BaNpTiO6 in P-31c / DFT (r2SCAN) / site moments (Np): 1.01 μB / site moments (O): -0.04 μB
Mg2AlVO6 in R3 / r²SCAN shifted to the HSE06 gap / refractive index at long wavelengths: 2.19 / electronic permittivity: 4.78 / refractive index at 589 nm: 2.31 / birefringence at long wavelengths: 0.042 / birefringence at 589 nm: 0.050 / Abbe number: 12
NaGaPaCl6 in P-31c / r²SCAN+rVV10 / electron mass (in the ab plane): 31 m_e / electron mass (along c): 34 m_e
Bi3SeBr7 in P3m1 / hybrid DFT (HSE06) / calculated least direct gap: 3.08 eV / calculated band gap with spin-orbit coupling: 2.10 eV / calculated least direct gap with spin-orbit coupling: 2.24 eV